## H2(ads) → 2 H(ads) on Cp-covered Ir(111) (1.2 Cp nm⁻²), surface cell area 1.61 nm²
rev-vdW-DF2 results
remark: the saddle is mainly another motion than the bond's breaking
stretched H–H distance of the dissociating bond in the transition state: 0.77 Å
transition-state imaginary-mode wavenumber with immobile slab atoms, sign dropped: 300 1/cm
net atomic Bader charges summed over the adsorbate in the transition state: 0.00 e
ZPE correction to the forward barrier: -0.02 eV

## reaction H2* + Cl* → HCl* + H* on Si-terminated TaSi2(10-12) precovered with 9.2 Cl per nm², surface cell area 1.53 nm²
rev-vdW-DF2 results
remark: the layer has a lower arrangement that the search missed; the surface itself rearranges; may include a further rebuilding of the surface; the layer is metastable
stretched H–H distance of the dissociating bond in the transition state: 1.02 Å
H-Cl bond length in the transition state (forming bond): 1.57 Å
transition-state imaginary-mode wavenumber with immobile slab atoms, sign dropped: 530 1/cm
net atomic Bader charges summed over the adsorbate in the transition state: -0.48 e
ZPE correction to the forward barrier: 0.01 eV